| Crystal | Symmetry | System | Method | Remark | Result |
|---|---|---|---|---|---|
| a-InGaZnO (In:Ga:Zn = 1:4:1) | - | Ga atom (neighbours O at 1.84, 1.85 and 1.85 Å; nearest metal Ga at 3.06 Å; 1.69 Å from the defect) with the most spin in its sphere at an O vacancy with one H 4.3 Å away (charge 0; as H on metal; the missing O was bonded to 3 Ga; the metals nearest to the vacant site are Ga at 1.7 Å, Zn at 2.0 Å, In at 2.1 Å, Ga at 3.1 Å and Zn at 3.4 Å) | r2SCAN meta-GGA | not checked against measurements; a learned potential made the glass; this method's Ga and In couplings were 30 to 70% too small in two measured radicals; the isotropic part lacks core polarization; this form is never the stable one in HSE06 | Fermi contact term of the ⁶⁹Ga nucleus 1802 MHz; principal ⁶⁹Ga hyperfine coupling constant of smallest magnitude 1731 MHz; intermediate-magnitude principal value of the ⁶⁹Ga hyperfine tensor 1734 MHz; ⁶⁹Ga hyperfine tensor eigenvalue of greatest magnitude 1941 MHz |
| ligand-exchange pathway from TaH3F2 + SiH4 to TaH4F + SiH3F in the gas phase | - | - | ωB97X-D3(BJ) | - | activation entropy ΔS‡ at 298 K and 1 bar for the singlet pathway from isolated reactants -150.8 J/(mol K); zero-point energy correction to the activation enthalpy from separated reactants (singlet pathway) 12.3 kJ mol⁻¹ |
| non-crystalline Ga-Zn oxide of metal composition Ga:Zn = 1:2 | - | O atom (bonded to 2 Ga and 2 Zn at 1.92 to 2.04 Å), defect-free quenched configuration #6 | r²SCAN with semicore states | such values missed their lab check; a learned potential made the glass | ¹⁷O quadrupolar coupling constant C_Q 1.64 MHz |
| CuAu-type GaInAs2 | - | Zn–Te complex (ZnGa–TeAs), In and Ga in alternate (001) planes (the real alloy is mostly random), charge 0, atom: Zn with 3 As at 2.43 to 2.44 Å and 1 Te at 2.74 Å, part of the defect | HSE06 ΔSCF on r²SCAN geometries | such values missed their lab check, which had only other elements; one k-point can split like atoms by about 0.3 eV | Zn 2p XPS chemical shift vs. Zn on the Ga site (q = -1) 0.44 eV |
| C | Fd-3m | interstitial Ni, charge +1, 1 unpaired electron, no free-carrier scattering, 1e20 defects/cm³ | r²SCAN + T-matrix and Boltzmann transport | this method missed its lab check on dopants that give free carriers; leaves out scattering by the defect's spin or reorientation; rough, as its electronic state depends on the k-points; rough, as an atom is too loosely held to be harmonic | average phonon-defect scattering rate at 4 THz due to force-constant changes only 41 ns⁻¹; average phonon-defect scattering rate at 6 THz due to force-constant changes only 330 ns⁻¹; average phonon-defect scattering rate at 8 THz due to force-constant changes only 280 ns⁻¹; average phonon-defect scattering rate at 12 THz due to force-constant changes only 250 ns⁻¹; average phonon-defect scattering rate at 16 THz due to force-constant changes only 200 ns⁻¹; average phonon-defect scattering rate at 24 THz due to force-constant changes only 200 ns⁻¹ |
| gaseous SiCl3(NSi2H6) | - | name: trichloro(disilylamino)silane | binary-encounter-Bethe (BEB) theory on Hartree-Fock orbitals with an ωB97M-V threshold | this method missed its lab check | maximum of the total ionization cross section σ_ion(E) for electron collisions 20.5 Å² |
| non-crystalline Ga-Zn oxide of metal composition Ga:Zn = 1:5 | - | O atom (neighbours Ga at 1.79 Å (which has 4 O), Ga at 1.83 Å (4 O), Zn at 2.12 Å (5 O)), sample 5, generated by quenching, no defect introduced, smeared by 1 eV, energy axis anchored to the peak position measured for ZnO | LAK with a full core hole on r²SCAN geometries | not checked against measurements; a learned potential made the glass | O K-edge absorption cross section at the 1st of 3 peaks 0.98 Mb; maximum cross-section σ_max of O K-edge absorption peak 2 of 3 0.86 Mb; O K-edge absorption cross section at the 3rd of 3 peaks 0.43 Mb |
| reaction Ti(N(CH3)2)3Cp(g) + 2 SiH3N(CH3)2(g) → TiSi2(s) + CpH(g) + 5 CH3NCH2(g) + 5 H2(g) | - | - | r²SCAN+rVV10//rev-vdW-DF2 | this method missed its lab check, putting depositions too far uphill | ZPE-uncorrected reaction energy (electronic energies only) 7.81 eV; reaction Gibbs energy at 200 °C with all gaseous species at partial pressures of 1 bar 1.66 eV; reaction Gibbs energy at 300 °C with all gaseous species at partial pressures of 1 bar 0.58 eV; reaction Gibbs energy at 400 °C with all gaseous species at partial pressures of 1 bar -0.50 eV |
| tantalum(IV) carbide | Fm-3m | interstitial Re (Re_i) | RPBE on r²SCAN geometries | not checked against measurements | E_sol(Re) vs. bulk Re 10.24 eV |
| tantalum heminitride | P-31m | interstitial Cd (Cd_i) | r2SCAN meta-GGA | not checked against measurements | E_sol(Cd) vs. bulk Cd 8.93 eV |
| non-crystalline In-Ga oxide of metal composition In:Ga = 1:5 | - | Ga atom (with a share of the trapped electrons; neighbours O at 1.89, 2.00 and 2.04 Å; nearest metal Ga at 2.83 Å; 1.51 Å from the defect) at an O vacancy (charge 0; the missing O was bonded to 4 Ga; nearest metals Ga at 1.5 Å, Ga at 2.0 Å, Ga at 2.3 Å, Ga at 2.4 Å and Ga at 3.3 Å) | r²SCAN ΔSCF | not checked against measurements; a learned potential made the glass | core-electron binding energy shift ΔCEBE of Ga 2p from the Ga mean in the defect-free film -0.77 eV |
| near-interface Ga vacancy, Si3N4 on the polar faces of Al0.25Ga0.75N | - | 3.2 Å into the Al0.25Ga0.75N from interface 1, the metal face, (0001), of Al0.25Ga0.75N against Si3N4, site bonded to 4 N | HSE06 hybrid DFT | one site in one model; this method missed its lab check | vertical CTL from q = -2 to q = -3 with respect to the Al0.25Ga0.75N VBM 3.10 eV; energy gained by relaxing the defect in charge state -3 from the geometry of charge state -2 0.73 eV; vertical CTL from q = -3 to q = -2 with respect to the Al0.25Ga0.75N VBM 1.79 eV; energy gained by relaxing the defect in charge state -2 from the geometry of charge state -3 0.58 eV; mass-weighted structural difference between the equilibrium geometries in charge states -2 and -3 2.0 amu^½ Å |
| freestanding (001)-oriented tetragonal ZrO2 (P42/nmc) thin film with a thickness of 6 cation layers | - | planes indexed in a 3.6 Å × 3.6 Å × 5.2 Å cell, peroxide-type O adatom coverage of 1 per 26 Å² cell on each face | one-shot HSE06 on r²SCAN+rVV10 orbitals and geometries | not checked against measurements; the bare film is only metastable | oxygen adsorption energy E_ads per adatom in the peroxo configuration, with respect to the clean film and O2 (exothermic if negative) 0.222 eV; ionization energy shift with respect to the bare film (referenced to the bulk band edge, average of both faces) 0.08 eV |
| oxygen vacancy (V_O) in the vicinity of the β-Ga2O3(-201)/amorphous SiO2 interface | - | 1.2 Å into the β-Ga2O3 from interface 2, at a site bonded to 3 Ga + 1 Si | HSE06 hybrid DFT | one site in one model; a metastable level; not converged with the cell's size; this method missed its lab check | Fermi-level position of the +2/+1 charge-state crossover above the β-Ga2O3 VBM 3.87 eV; transition level below conduction band of β-Ga2O3 (+2/+1) 0.32 eV; thermodynamic charge-state transition energy (+2/+1) measured from the valence band top of amorphous SiO2 4.24 eV; conduction band minimum of amorphous SiO2 minus the (+2/+1) charge transition level 3.23 eV |
| h-BN | P63/mmc | Al on B's site next to Be on B's site, at the measured lattice, charge 0, spin 1/2, about C1 symmetry, nucleus: B with 3 N at 1.41 to 1.44 Å, 1.41 Å from the atom with the most spin | r²SCAN on HSE06 geometries | in a test radical the isotropic part was over 25% off the all-electron value | isotropic ¹¹B hyperfine coupling constant -26.7 MHz; axial part b of the boron-11 hyperfine tensor (where A∥ = a + 2b) 3.18 MHz |
| Si0.5Ge0.5(100) with OH on the Si atom and H on the Ge atom of every dimer, alternating sides along the row | - | band of the rock of CH3 bonded to Si (the highest in wavenumber of 3 such; 3 modes per cell) at the reacting site after the step O-H* + SiMe3(NMe2) → O-SiMe3* + HNMe2, computational cell 1.2 nm² in area | r²SCAN+rVV10 | one random arrangement of the alloy; the product may have lower forms | ω_harm (intensity-weighted mean) 867 1/cm; harmonic freq. (deuterated, H → D) 744 1/cm |
| Mg on Ga's site with added H near the interface of Si3N4 on the polar faces of GaN | - | Si3N4/GaN interface 1, gallium-polar (0001) orientation of the GaN, 3.2 Å into the GaN | HISS | one site in one model; its depth differs with its charge; not checked against measurements | E_bind(H) (relative to the isolated atom, εF at the VBM of GaN, positive if exothermic) 5.77 eV; energy released on binding a free H atom with the Fermi level in the middle of the GaN band gap 3.74 eV; energy released on binding a free H atom with the Fermi level at the bottom of the GaN conduction band 1.72 eV |
| product complex of the gas-phase abstraction Cu(iPr-amd) + NH2 → Cu(CH3CH(CH3)NC(CH3)NC(CH3)CH3) + NH3 | - | doublet; iPr-amd: N,N'-diisopropylacetamidinate | PBE0-D3(BJ)//ωB97X-D3(BJ) | not checked against measurements | ΔH(298 K) relative to separated reactants -225.1 kJ mol⁻¹ |
| a-InGaZnO (In:Ga:Zn = 2:1:1) | - | O atom (bonded to 2 In and 1 Zn; 3.45 Å from the defect) at an O vacancy holding one H (charge -1; as H on metal; the missing O was bonded to 1 In, 1 Ga and 1 Zn; nearest metals Ga at 1.5 Å, In at 1.9 Å, Zn at 2.4 Å, Ga at 3.4 Å and Ga at 3.6 Å) | r2SCAN meta-GGA | not checked against measurements; a learned potential made the glass; it may ionize in a larger cell; metals trap two of the electrons, and in HSE06 such forms are almost never as stable as charge +1; without the cell's charged background, about 0.2 eV higher per unit of positive charge; with the core hole its sign may differ | initial-state oxygen 1s core-electron binding energy minus its mean value in the film without defects -0.48 eV; initial-state ΔBE(O 1s) vs. the same atom without the defect -0.36 eV |
| H adatom on Au(111) | - | - | transition-state theory on RPBE with r²SCAN+rVV10's prefactor | the same calculation in r2SCAN+rVV10 missed its lab check on barriers; only a scale, as the barrier is under 3 kT | adatom hop rate per path along the easy diffusion direction at 25 °C 1.9e+12 s⁻¹; adatom hop rate per path along the easy diffusion direction at 100 °C 2.7e+12 s⁻¹; adatom hop rate per path along the easy diffusion direction at 250 °C 4.1e+12 s⁻¹; adatom hop rate per path along the easy diffusion direction at 400 °C 5.1e+12 s⁻¹ |
| freestanding (101)-oriented tetragonal Hf0.5Zr0.5O2 (P42/nmc) thin film with a thickness of 8 cation layers | - | planes indexed in a 3.6 × 3.6 × 5.2 Å lattice, alternating hafnium and zirconium planes, 2 F replacing oxygen at each of 4 site(s) per 45 Å² per face | LDA on r²SCAN+rVV10 geometries | not checked against measurements; it may have no barrier to the lower form; only metastable | specific surface energy (mean of both faces, relative to the crystal and free HF and H2O at 0 K) -1.1 J/m^2; energy with respect to the bulk monoclinic (P21/c) phase and isolated HF and H2O molecules at 0 K -104.2 meV per cation; absolute difference in E_vac between the top and bottom surfaces 0.08 eV |
| reaction Si(CH3)3(N(C(CH3)(NCH(CH3)2))(CH(CH3)2))* → Si(CH3)2(N(C(CH3)(NCH(CH3)2))(CH(CH3)2))* + CH3* on Co(0001) | - | - | rev-vdW-DF2 | not checked against measurements | reaction energy with each species adsorbed separately -0.99 eV |
| Al(acac)(CH3)2 adsorbed on Al/Cu-terminated η2-CuAl(001) (axes b < c < a) | - | acac: acetylacetonate | detailed balance with unit sticking on optB88-vdW//rev-vdW-DF2 | the same calculation in rev-vdW-DF2 missed its lab check on binding energies | log₁₀ of the desorption rate coefficient in s⁻¹ at 200 °C -5.1; log₁₀ of the desorption rate coefficient in s⁻¹ at 300 °C -0.7; log₁₀ of the desorption rate coefficient in s⁻¹ at 400 °C 2.4 |
| gaseous Sb(CF3)3 | - | name: tris(trifluoromethyl)antimony | G0W0@ωB97X-D3(BJ)//ωB97X-D3(BJ) | - | IE of occupied level 1, numbered from the top with degenerate levels merged 11.0 eV |
| non-crystalline In-Ga oxide of metal composition In:Ga = 1:2 | - | Ga atom (bonded to 5 O; 3.71 Å from the defect) at an O vacancy (charge +2; the missing O was bonded to 2 In and 2 Ga; nearest metals In at 2.0 Å, Ga at 2.3 Å, Ga at 2.4 Å, In at 2.5 Å and In at 3.5 Å) | HSE06 on r²SCAN geometries | such values missed their lab check; a learned potential made the glass | ⁷¹Ga NMR quadrupolar coupling parameter C_Q -12.3 MHz |
| non-crystalline In-Ga oxide of metal composition In:Ga = 1:1 | - | O atom (of those within 4 Å) whose 1s level changes most at an O vacancy holding one H (charge -1; with two electrons trapped on metals) | r2SCAN meta-GGA | such values missed their lab check; a learned potential made the glass; some sites may ionize in a larger cell; some sites aren't minima in HSE06; some sites include a lasting rearrangement of the glass; most sites are probably less stable than at charge +1 | unsigned ¹⁷O QCC (C_Q), avg. of the 6 O(3 In, 1 Ga) sites 2.58 MHz; unsigned ¹⁷O QCC (C_Q), avg. of the 8 O(1 In, 2 Ga) sites 4.89 MHz |
| clean TiC(100) | - | ordered monolayer of the phosphonic acid C8H19O3P (R-PO(OH)2 → RPO3H* + ½ H2, R = octyl) | BEEF-vdW on rev-vdW-DF2 geometries | this kind of calculation missed its lab check | optimal packing density among 3.06, 3.57 and 4.29 (lowest energy per molecule) 3.57 molecules/nm² |
| H-covered diamond (110) surface | - | neutral S atom on C's site, slab model with a 1.07 nm² lateral cell | rev-vdW-DF2//r²SCAN+rVV10 | r2SCAN+rVV10 missed its lab check; a carrier lies partly on the slab's underside; its electronic state is in doubt; the reference's carrier lies at the surface, so it depends on that one's depth | energy change on moving the solute from the fifth atomic layer to the top atomic layer (negative if favourable) -5.70 eV; energy of segregation to atomic layer 3 from atomic layer 5 (negative values favor segregation) -0.54 eV; ΔE_seg from layer 5 to layer 4 (negative values favour segregation) -0.09 eV |
| atomic Si adsorbed on Si-terminated Mo3Si(110) precovered with 4.4 Cl per nm² | - | 1.35 nm² cell | r²SCAN+rVV10//rev-vdW-DF2 | the same calculation in rev-vdW-DF2 missed its lab check on clean surfaces | formation energy relative to SiH4(g) and H2(g) -0.36 eV; ΔE_ads relative to the clean surface (positive = weaker adsorption) 0.16 eV |
| amorphous Ga-Zn oxide (Ga:Zn = 2:1) | - | Ga atom (bonded to 4 O; 3.34 Å from the defect) at interstitial H (charge +1; as a hydroxyl; nearest metals Ga at 2.4 Å, Ga at 2.4 Å, Ga at 2.6 Å, Ga at 2.9 Å and Ga at 2.9 Å) | LAK on r²SCAN geometries | such values missed their lab check; a learned potential made the glass; includes a lasting rearrangement of the glass | ⁷¹Ga NMR quadrupolar coupling parameter C_Q -17.5 MHz |
| hydroxylated hexagonal La2O3(0001), with 10.0 OH per nm² | - | gain peak (mostly the O-H stretch of weakly hydrogen-bonded OH bonded to three La; the 3rd highest in wavenumber of 3 such) in the infrared difference spectrum (after less before, reacting groups only, field normal to the surface, 20 cm-1 line width) of the step O-H* + HfCl4 → O-HfCl3* + HCl, 1.2 nm² cell | r²SCAN+rVV10 | such values missed their lab check in r2SCAN+rVV10; one of several forms of this termination; the product may have lower forms | harm. freq. 3679 1/cm |
| monoclinic HfO2 with a fluorinated (001) face carrying bridging fluorine at an areal density of 7.6 nm⁻² | - | surface O atom (bonded to O and 3 Hf; 2.8 Å below the adsorbate-free surface's top heavy atom) beside reacted F2 (split into 2 × F (on Hf)), surface coverage 0.95 nm⁻² | r²SCAN on r²SCAN+rVV10 geometries | one of several forms of this termination; the surface is metastable, as it has a lower form; other products may be lower; less sure, as electrons probably drifted into a level that the hole pulls down | Bader charge of O with the core hole (hole charge included) -0.46 e |